DFT results

Compound	System	Theory	Remark	QCC C_Q for Zn-67 [MHz]	ηQ
a-In-Zn-O (cation ratio In:Zn = 5:1)	Zn atom (bonded to 5 O; to 4 O without the defect; 2.72 Å from the defect) at an O vacancy holding two H (charge 0; as two H on metals; the missing O was bonded to 2 In and 1 Zn; nearest metals Zn at 2.0 Å, In at 2.2 Å, In at 2.5 Å, Zn at 2.7 Å and In at 3.5 Å)	r²SCAN	such values missed their lab check; a learned potential made the glass; includes a lasting rearrangement of the glass	-17.2	0.38
amorphous In-Ga-Zn oxide (In:Ga:Zn = 5:1:6)	Zn atom (bonded to 4 O; 2.94 Å from the defect) at an O vacancy with one H 2.4 Å away (charge -1; as H on metal; the missing O was bonded to 1 In and 2 Zn; the metals nearest to the vacant site are Zn at 1.5 Å, Zn at 1.6 Å, In at 2.4 Å, Zn at 2.8 Å and Zn at 2.9 Å)	r²SCAN	such values missed their lab check; a learned potential made the glass; it may ionize in a larger cell; metals trap two of the electrons, and in HSE06 such forms are almost never as stable as charge +1	24.1	0.28